First-principles data

According to r²SCAN, interstitial manganese (Mnᵢ) diffusion in Mo₂N (space group I4₁/amd) (remark: not checked against measurements; the host's order may not be its lowest; the perfect host can distort, which makes this less sure; a lower, rearranged form of the interstitial may be missing; a lower path may be missing) has an activation energy for migration in three dimensions of 0.61 eV and a highest saddle-point energy along the Mn diffusion path relative to bulk Mn of 4.75 eV. At the RPBE level, lanthanum–silicon divacancy in LaSi₂ (space group I4₁/amd) (remark: the same calculation in r2SCAN missed its lab check on diffusion in compounds; a lower path may exist) shows an E_m in the basal plane of 1.75 eV, a Q⊥c (formation plus migration), stoichiometric crystal at 300 °C of 3.16 eV, a c-axis migration barrier of 1.75 eV and a Q∥c (formation plus migration), stoichiometric crystal at 300 °C of 3.16 eV.